Within one-shot HSE06 on r2SCAN+rVV10 orbitals and geometries, a free-standing (101) film of 8 cation layers cut from polar orthorhombic (Pca21) ZrO2 (polar axis c, with 1 × (F⁻ added on the positive face and H⁺ added on the negative face) per 37 Å² cell) (remark: not checked against measurements; sensitive to the arrangement of H; the k-mesh can miss a band edge) is found to have an ionisation energy E_I on the P+ side of 7.55 eV, an ionisation energy I of the surface with negative bound charge of 6.89 eV, an electron affinity (positive polarization face) of 2.25 eV, a χ (P⁻ surface) of 1.59 eV and a calculated electronic band gap (counting any surface states) of 5.30 eV.
Within r2SCAN+rVV10, a freestanding HfO2 membrane with (111) faces and 4 cation layers, derived from the polar oIII polymorph (Pca2_1) (polar axis ∥ c, adsorbate-free) (remark: the same calculation in HSE06 missed its lab check; the k-mesh can miss a band edge) is found to have an ionization energy (IE) from the bulk VBM at the face with positive polarization charge of 6.52 eV and a bulk-referenced ionization potential of the negatively polarized surface of 8.28 eV.
Within r2SCAN+rVV10, a freestanding Hf0.5Zr0.5O2 membrane with (011) faces and 8 cation layers, derived from the polar oIII polymorph (Pca2_1) (polar axis: c, ordering: alternate Hf/Zr planes, surface substitution: O → 2 F, count on each face: 3 per 37 Å² cell) (remark: not checked against measurements; the k-mesh can miss a band edge) is found to have an ionisation energy E_I on the P+ side of 8.54 eV, an ionisation energy I of the surface with negative bound charge of 9.74 eV, an electron affinity (positive polarization face) of 4.64 eV, a χ (P⁻ surface) of 5.84 eV and a calculated electronic band gap (counting any surface states) of 3.90 eV.